Simulation summary

tetragonal Pt2Si in #139 by r2SCAN meta-GGA → bulk modulus B 228 GPa